| crystal | space group | functional | remark | formation enthalpy [eV/atom] |
|---|---|---|---|---|
| Co₂NbSi₃ | P4̄m2 | PET-OMat-S (machine-learned potential) | - | -0.4 |
| LaGa₆AlN₈ | P4̄2m | r²SCAN | - | -0.7 |
| Ag₂ZnSiSe₂S₂ | Pc | SCAN | doubtful: it includes the strain energy of another functional's geometry | -0.5 |
| GaAl₂P₂Sb | I4̄m2 | vdW-DF-cx | - | -0.3 |
| MgSc₂Pt₂ | Immm | revTPSS | - | -0.9 |
| PtCl₂Br₂ | P2/m | RPA@r2SCAN | doubtful: it includes the strain energy of another functional's geometry | -0.4 |
| ZrBiSe | Immm | GGA-PBEsol | - | -0.8 |
| Cd₄MgBeS₂Se₄ | Cm | r2SCAN+rVV10 | - | -0.9 |
| CsRb₃Pb₄I₁₂ | Pm | MACE-MPA-0 (machine-learned potential) | - | -1.2 |
| PdRh2Ga3 | P4/mmm | r²SCAN | - | -0.7 |
| ScIn2N3 | Imm2 | vdW-DF | doubtful: it includes the strain energy of another functional's geometry | -0.6 |
| Mg7Sb | P-6m2 | MACE-MPA-0 (machine-learned potential) | - | -0.1 |